Simulation summary

At the DFT (r2SCAN) level, tetragonal barium beryllium nitride (Ba$_{2}$BeN$_{2}$) (I4/mmm, #139) (uniaxial ε_[100] = +1.5%, ε$_{⊥}$ = 0) shows a lowest optical phonon at the zone centre (negative if imaginary) of 73.27 cm⁻¹. At the DFT-PBEsol level, rhombohedral LaC$_{3}$O$_{6}$H$_{3}$ (R3m, #160) (in the LuC$_{3}$O$_{6}$H$_{3}$ lattice) shows a lowest optical phonon at the zone centre (negative if imaginary) of -83.42 cm⁻¹, a mean electronic relative permittivity of 3.344, a long-wavelength refractive index (mean over directions) of 1.829 and a birefringence (extraordinary less ordinary index) of -0.004. At the r2SCAN+D3(BJ)-ATM level, AgBC4N4 (P-43m) shows an energy of formation of 0.3 eV per atom. According to r2SCAN+D3(BJ), triclinic BiSbP$_{2}$S$_{2}$ (P1, #1) has a mean distance from Bi to its 2 nearest neighbours of 2.644 Å. According to HISS, MnPd2Pt (P4/mmm) has a volume of 15 Å³ per atom. At the DFT-PBEsol level, tetragonal WZrGe$_{2}$Si$_{2}$ (P4mm, #99) shows a density of states within about 0.2 eV of the Fermi level of 0.305 states/eV per atom, a shear modulus (Hill average) of 124.8 GPa, a Young's modulus (Hill average) of 298.1 GPa, an elastic constant C11 of 277.4 GPa, an elastic constant C12 of 110.9 GPa and an elastic constant C13 of 95.62 GPa. At the hybrid DFT (HSE06) level, orthorhombic Al$_{3}$In$_{2}$As$_{3}$P$_{2}$ (Imm2, #44) shows a calculated band gap of 1.9 eV. At the MACE-MPA-0 (machine-learned potential) level, Sc2RuPd (P4/mmm) shows an elastic constant C44 of 48.61 GPa, a Poisson's ratio (Hill average) of 0.310, a longitudinal speed of sound in a polycrystal of 5.310 km/s, a transverse speed of sound in a polycrystal of 2.785 km/s and an elastic Debye temperature of 359.0 K.